DFT results

We ran r²SCAN on tetragonal Ti3Ni4Sb4 (I-42m) (600 K) and found that its κ_L along a in a single 100 nm grain is 3.4 W/mK, its intragrain lattice thermal conductivity along b for a grain size of 100 nm is 3.4 W/mK and its κ_L ∥ c (within one 100 nm grain) is 3.0 W/mK.
When Na2MnSiO4 (Pc) (at 300 K) is calculated with r²SCAN+U, the κ_L along a in a single 100 nm grain is 3.4 W/mK, the intragrain lattice thermal conductivity along b for a grain size of 100 nm is 2.5 W/mK and the κ_L ∥ c (within one 100 nm grain) is 3.5 W/mK.
When orthorhombic HgCd2S3 (Cmc2_1) (300 K) is calculated with r²SCAN+rVV10, the κ_L along a in a single 100 nm grain is 0.91 W/mK, the intragrain lattice thermal conductivity along b for a grain size of 100 nm is 0.90 W/mK and the κ_L ∥ c (within one 100 nm grain) is 1.2 W/mK.
We ran r²SCAN on Ba2Gd(CO3)2F3 (Pbcn) (at 300 K) and found that its κ_L along a in a single 100 nm grain is 1.3 W/mK, its intragrain lattice thermal conductivity along b for a grain size of 100 nm is 1.3 W/mK and its κ_L ∥ c (within one 100 nm grain) is 1.3 W/mK.